Compound  System  Method  Remark  Orders of magnitude by which uptake on Ru(0001) is faster than on HfO2 at 150 °C  Orders of magnitude by which uptake on Ru(0001) is faster than on HfO2 at 250 °C  Orders of magnitude by which uptake on Ru(0001) is faster than on HfO2 at 350 °C
pair of bare Ru(0001) and, as its reference, amorphous HfO2 with 6.7 OH/nm²  initial uptake of tetrakis(dimethylamido)hafnium after the inhibitor N,N-dimethylaniline (100 Pa; a full layer wherever it stays), precursor pressure of 10 Pa  transition-state theory on rev-vdW-DF2//r2SCAN+rVV10 (no better than guessing on published processes)  this method missed its lab check on sticking probabilities; first steps on ideal surfaces, not a film's selectivity; one patch of a glass that a learned potential made; this approach missed its lab check on selectivity; uptake on Ru(0001) may be too high  -18.6  -17.1  -15.8